Simulation summary

crystal  space group  theory  result
FeAgCsCl6  C2, monoclinic  HSE06  computed least direct gap 1.62 eV
C11H15ClN4  P2_1, monoclinic  HSE06  computed least direct gap 5.42 eV; computed band gap with spin-orbit coupling 5.40 eV